Computed values

transition-state theory on optB88-vdW//r²SCAN+rVV10 gives the reaction [C6H5S]* + Ru(EtCp)2 → EtCp* + [C6H5S]Ru(EtCp) (Ru(EtCp)2 = bis(ethylcyclopentadienyl)ruthenium) at a full inhibitor layer of benzenethiol (bound by PhSH → C6H5S* + ½ H2; 2.8 per nm²), less one molecule per cell, on bare TiN(100) surface (1.78 nm² supercell, gas pressure 10 Pa) (remark: not checked against measurements; a lower path may exist; from a constrained structure, not a true saddle; with estimated vibrations) a log10 of the reaction probability per surface collision at 250 °C of -28.0.